Simulation summary

the aqueous equilibrium [Hg(NH2OH)(H2O)5]²⁺ ⇌ [Hg(NH2OH)(OH)(H2O)2]⁺ + 2 H2O + H⁺, ligand, in any protonation state: hydroxylamine
functional: LC-ωPBE-D3(BJ)/SMD//B3LYP-D4 with no outer waters and a literature proton hydration energy
remark: the same calculation in ωB97M-V/SMD missed its lab check; the method's mean absolute error on like measurements is 4.1 log units
acidity constant pK_a at 25 °C: -2.0

P diffusion along the Cu(111)/N-terminated WC-type TaN(0001) coincidence interface, coincidence-site match of 4:3 surface cells, θ = 30°, TaN strain -0.6%, -0.6%
functional: GGA-PBEsol
remark: the same calculation in r2SCAN missed its lab check; an idealized interface
relative energy of substitutional P, referenced to the most stable P state there: 0.00 eV
energy of the P_Cu–v_Cu pair above the most favourable P configuration there: 0.33 eV

rhombohedral LaAlO3 (R-3c), F on O's site next to Sr on La's site, in its lowest form at each charge
functional: HSE06 hybrid DFT
remark: rough, as the host's stress is far from linear; depends on the cell's size; not checked against measurements
defect relaxation volume for q = 0: 0.8 Å³
biaxial strain coefficient of the formation energy, (001) plane, tensile strain positive, charge state q = 0: 181 meV/%
dE_f/dε for uniaxial stress ∥ [100] (ε > 0 in tension, q = 0, min. over orientations): 38 meV/%
dE_f/dε for uniaxial stress ∥ [100] (ε > 0 in tension, q = 0, max. over orientations): 43 meV/%

clean Ir(100), recoil ejection of Ir from the surface, topmost Ir, 8-fold coordinated to Ir atoms of the surface, recoiling along the outward normal with an initial 9.032 eV, lateral cell area 1.18 nm², 0 K, single MD trajectory
functional: r²SCAN molecular dynamics
restoring force on Ir at 187.58 fs: 0.85 eV/Å
restoring force on Ir at 247.58 fs: 0.28 eV/Å